Within r²SCAN, La₄Sn₃ (No. 148) is found to have a density of states N(E) averaged over approximately EF ± 0.4 eV of 0.535 states/eV per atom, a G_VRH of 23.56 GPa, a VRH Young's modulus of 55.56 GPa, an elastic stiffness c11 of 58.82 GPa, an elastic stiffness c12 of 19.83 GPa and an elastic stiffness c13 of 12.81 GPa.

Ni2Co5Cu (Cmmm) was studied in PBEsol, where its net magnetization equals 1.2 μB/atom.

Sc2Rh6B (Fm-3m) was studied in PET-MAD-S 1.6 (machine-learned potential), where its K0 equals 203 GPa.

Ag2CoGeSe4 (Pmn21) (spins up-down-up-down) was studied in HISS, where its net magnetization equals 0.0 μB/atom.

Hg4Cd3Se2Te5 (R3m) was studied in PBEsol, where its calculated band gap equals 0.0 eV.

Within MS1, CaRh₃Sn₂ (No. 191) is found to have a volume per atom of 20 Å^3/atom.

Sr₂SiS₄ (No. 11) was studied in optB88-vdW, where its E_f equals -1.9 eV/atom.

Within MACE-MPA-0 (machine-learned potential), In₂SnAs (No. 194) is found to have a K0 of 44 GPa.

Within r²SCAN, PtPd₃P (No. 12) is found to have a minimum first-shell distance around Pt of 2.389 Å and a maximum first-shell Pt–neighbour separation r_max of 2.390 Å.

PdCo₂Sn₄ (No. 12) ((100)-plane biaxial strain: +1.6%) was studied in MACE-MPA-0 (machine-learned potential), where its E_strain equals 5.234 meV per atom and its ⟨σ∥⟩ (tension positive) equals 2.719 GPa.

Ag₄Fe₂Sn₂Se₇S (No. 6) (4 GPa) was studied in LDA, where its net magnetization equals 0.0 μB/atom.

Y₄PdAu₂Zn (No. 166) was studied in r²SCAN, where its density of states N(E) averaged over approximately EF ± 0.2 eV equals 0.533 states/eV per atom, its G_VRH equals 34.51 GPa, its VRH Young's modulus equals 91.51 GPa, its elastic stiffness c11 equals 133.3 GPa, its elastic stiffness c12 equals 66.87 GPa and its elastic stiffness c13 equals 62.30 GPa.